Computed values

Formula & Case & Method & Remark & Isotropic ¹⁷O hyperfine coupling a [MHz] & Axial ¹⁷O hyperfine coupling b (A∥ = a + 2b) [MHz] \\
\hline
low quartz (SiO2) & Cu(i)-Ga(Si) pair, charge +1, spin 1/2, about C1 symmetry, nucleus: O with 1 Si at 1.64 Å, 1 Ga at 1.90 Å and 1 Cu at 1.97 Å, 1.97 Å from the atom with the most spin & r2SCAN on HSE06 geometries & in a test radical the isotropic part was over 25% off the all-electron value & -52.5 & -17.2 \\